Simulation summary

Within DFT (PBEsol), FeBC (space group P6_3mc) (at the lattice parameters of OsBC) is found to have a density of states N(E) averaged over approximately EF ± 0.2 eV of 0.279 states/eV per atom, a spin polarization P close to the Fermi level of -43.87 % and a maximum local spin moment of 2.827 Bohr magnetons.
LaGa2 (space group P6/mmm) was studied in DFT (PBEsol), where its density of states N(E) averaged over approximately EF ± 0.2 eV equals 0.552 states/eV per atom and its mean Fermi speed equals 4.572 10⁵ m/s.